TaTi3Si4 (tantalum titanium silicide) [Pmmm, #47], neutral antisite titanium on the silicon sublattice (TiSi) (site 1 of 2), 32-atom supercell by DFT (PBEsol) → average DOS within approximately ±0.4 eV of the Fermi level 0.646 states/eV per atom
Si2CGe [P63mc, #186], neutral antisite silicon on the carbon sublattice (SiC), 32-atom supercell by DFT (PBE) → average DOS within approximately ±0.4 eV of the Fermi level 0.180 states/eV per atom
Pt2NiPdSi4 (platinum nickel palladium silicide) [Pm, #6] by RPBE → average DOS within approximately ±0.4 eV of the Fermi level 0.297 states/eV per atom, mixing enthalpy with respect to Pm PtNiSi2 and Pm PtPdSi2 2.990 meV atom⁻¹
platinum digermanide [Pnnm, #58], neutral antisite platinum on the germanium sublattice (PtGe), 24-atom supercell by DFT (r2SCAN) → average DOS within approximately ±0.4 eV of the Fermi level 0.394 states/eV per atom
ordered W0.5Mo0.5N [P3m1, #156], manganese substitutional on molybdenum (MnMo), 25% Mn doping by DFT (PBEsol) (remark: doubtful) → average DOS within approximately ±0.4 eV of the Fermi level 0.544 states/eV per atom
LuBa2Cu3O6 (lutetium barium copper oxide) [P4/mmm, #123] by r2SCAN+rVV10 (remark: doubtful) → average DOS within approximately ±0.4 eV of the Fermi level 0.327 states/eV per atom
Au2In3Sb (gold indium antimonide) [R3m, #160], cadmium substitutional on gold (CdAu) (next to 5 In and 3 Sb), 1 in every 8 substituted by DFT (PBEsol) → average DOS within approximately ±0.4 eV of the Fermi level 0.362 states/eV per atom
cubic Laves phase HfMo2 by DFT (r2SCAN) → average DOS within approximately ±0.4 eV of the Fermi level 0.512 states/eV per atom
intermetallic TiWTa4Al18 [Cmmm, #65] by rev-vdW-DF2 → average DOS within approximately ±0.4 eV of the Fermi level 0.221 states/eV per atom
Si4Ge3C [P-43m, #215] by rSCAN → average DOS within approximately ±0.4 eV of the Fermi level 0.055 states/eV per atom, mixing enthalpy with respect to F-43m SiGe and F-43m SiC 287.8 meV atom⁻¹
TaPbS2 (tantalum lead sulfide) [P63/mmc, #194] by DFT (PBEsol) (remark: doubtful) → average DOS within approximately ±0.4 eV of the Fermi level 0.310 states/eV per atom
Sn2Si3CGe4 [Imm2, #44], vanadium substitutional on silicon (site 3 of 3), 1 in every 9 substituted by DFT (LDA) → average DOS within approximately ±0.4 eV of the Fermi level 0.246 states/eV per atom, degree of spin polarisation around E_F 24.98 %, total magnetization of the cell 1.837 μ_B, maximum local spin moment 1.774 μ_B
PtCu3Sn4 [P2/m], Zn substituting for Cu (site 3 of 3), 8.33% Zn by r2SCAN+SOC → average DOS within approximately ±0.4 eV of the Fermi level 0.354 states/eV per atom
ordered Hf0.75Ti0.25C [Cmmm, #65] by DFT (PBEsol) → average DOS within approximately ±0.4 eV of the Fermi level 0.153 states/eV per atom
intermetallic RuNi2AgAl4 [P4/mmm, #123], copper substitutional on silver (CuAg), 1 in every 4 substituted by DFT (LDA) → average DOS within approximately ±0.4 eV of the Fermi level 0.429 states/eV per atom
Mo5B2Si [I4/mcm] by r2SCAN+rVV10 → average DOS within approximately ±0.4 eV of the Fermi level 0.580 states/eV per atom
YNbSe4 (yttrium niobium selenide) [P2/m, #10], tungsten substitutional on niobium (WNb), 1 in every 4 substituted by DFT (r2SCAN) → average DOS within approximately ±0.4 eV of the Fermi level 0.252 states/eV per atom
HfNiSi2 (hafnium nickel silicide) [Pmn21, #31], aluminum substitutional on nickel (AlNi), 12.5% Al doping by DFT (PBEsol) → average DOS within approximately ±0.4 eV of the Fermi level 0.367 states/eV per atom
TaNbN (tantalum niobium nitride) [P31m, #157] by LAK → average DOS within approximately ±0.4 eV of the Fermi level 0.370 states/eV per atom
intermetallic AgCuAl [Imm2, #44] by DFT (PBEsol) → average DOS within approximately ±0.4 eV of the Fermi level 0.236 states/eV per atom
TaNbWSi6 [P2], Ga substituting for Si (next to 1 Nb, 9 Si, 1 Ta and 3 W), 1 in 24 by DFT (PBEsol) → average DOS within approximately ±0.4 eV of the Fermi level 0.309 states/eV per atom
ZrTi2TaSi8 [Pmm2], Sb substituting for Si (site 4 of 8), 3.12% Sb by DFT (r2SCAN) → average DOS within approximately ±0.4 eV of the Fermi level 0.353 states/eV per atom
HfZrTiN3 (hafnium zirconium titanium nitride) [Imm2, #44], neutral antisite zirconium on the hafnium sublattice (ZrHf), 30-atom supercell by r2SCAN+SOC → average DOS within approximately ±0.4 eV of the Fermi level 0.382 states/eV per atom
TaSiC2 [P63mc, #186], neutral carbon vacancy (VC) (3-fold site), 32-atom supercell by DFT (PBEsol) → average DOS within approximately ±0.4 eV of the Fermi level 0.341 states/eV per atom